Calculated properties

rhombohedral bismuth(III) iodide, selenium substituting for iodine (SeI) by r2SCAN+rVV10 with HSE06 band edges → free-to-bound emission linewidth at room temperature (electron capture in charge state 0) 0.42 eV